Compound & Case & Method & Remark & Result \\
\hline
Cd-doped wurtzite ZnO with Cd on 25% of cation sites & no applied stress, one SQS realization with cell contents Zn36Cd12O48, uniformly poled (one domain) & r2SCAN & the same calculation in r2SCAN+rVV10 missed its lab check & d33 17.2 pm/V; d31 -8.2 pm/V; d15 -16.2 pm/V; clamped-film piezoelectric coefficient d33,f along c 7.56 pm/V \\
polar orthorhombic (Pca21) HfO2 with Bi on 12.5% of the cation sites and compensating vacancies on 3.12% of the O sites & stress-free, one Hf28Bi4O62 SQS, monodomain, 1 = long axis, 3 = polarization direction with fluorite as the nonpolar reference & r²SCAN+rVV10 & not checked against measurements & d33 -2.3 pm/V; d31 -4.5 pm/V; d32 -2.3 pm/V; d15 -8.1 pm/V; d24 6.8 pm/V; clamped-film piezoelectric coefficient d33,f along c -4.42 pm/V \\
polar orthorhombic (Pca21) Hf0.5Zr0.5O2 with Y on 12.5% of the cation sites and compensating vacancies on 3.12% of the O sites & stress-free, one quasi-random Hf14Zr14Y4O62 cell, single domain, axis 1 the long one and 3 along the polarization as counted from fluorite & LDA & not checked against measurements; functionals disagree widely & d33 -1.9 pm/V; clamped-film piezoelectric coefficient d33,f along c -1.76 pm/V \\
polar orthorhombic (Pca21) HfO2 with uncompensated vacancies on 6.25% of the O sites & stress-free, Hf32O60 cell, single domain, axis 1 the long one and 3 along the polarization as counted from fluorite & HSE06 & not checked against measurements & d33 -3.6 pm/V; d31 -2.6 pm/V; d32 -1.4 pm/V; d15 -2.1 pm/V; d24 6.2 pm/V; clamped-film piezoelectric coefficient d33,f along c -4.80 pm/V \\